First-principles data

At the DFT-PBEsol level, an isolated sheet of ordered Sb2S0.5Se0.5Te2 shows a mean electron effective mass of 0.11 electron masses.
At the MACE-MPA-0 (machine-learned potential) level, tetragonal Rb3OsS4 [I4/mmm] (remark: doubtful: it relaxed to a cell whose proportions differ from the given one's by over 8%) shows a lowest optical phonon at the zone centre (negative if imaginary) of -65.99 cm⁻¹.
According to DFT (r2SCAN), cubic HfOS [P213] (+1.5% [001] uniaxial strain) (remark: without LO-TO splitting) has a highest zone-center phonon frequency of 597 cm⁻¹.
At the PBE0 level, orthorhombic YPS [Pnma] shows a volume of 19.3 Å³ per atom.
At the DFT-PBEsol level, trigonal ordered MoReS1.5Te2.5 [P3m1] shows a density of states within about 0.4 eV of the Fermi level of 0.457 states/eV per atom and a largest spin moment on one atom of 0.000 μB.
At the evGW0@r2SCAN level, monoclinic AuSbTe [C2/c] shows a calculated band gap of 0.74 eV.
According to DFT (r2SCAN), tetragonal PbTa7O9 [P4/mmm] has a bulk modulus of 236 GPa.
According to DFT (r2SCAN), Cr2AuSe4 [Fd-3m] has a lattice constant a of 10.63 Å, a density of 6.819 g/cm³ and a mean distance to the nearest neighbour of 2.531 Å.